Computed values

crystal; space group; case; method; calculated electronic band gap [eV]
potassium lanthanum titanium oxide (KLaTi2O6); I-42m; +1% uniaxial strain along [001]; PBEsol+U; 2.29
bismuth aluminum oxide (Bi3AlO6); R3; -; PBE0@PBE; 4.18
magnesium cadmium zinc sulfide (MgCd4ZnS6); P3m1; +2.4% biaxial strain in the (10-10) plane; HSE06@PBE; 2.11
cadmium mercury zinc sulfide (Cd2HgZnS4); P3m1; P3m1 order with 10% unlike pairs; GLLB-SC; 1.33